Simulation summary

| Crystal | Symmetry | Theory | Θ$_D$ (elastic) [K] |
|---|---|---|---|
| Ac$_2$Li$_6$AsP$_3$ | Cm | hybrid DFT (HSE06) | 364.1 |
| Nb$_3$TaTi | C2/m | DFT (PBEsol) | 266.6 |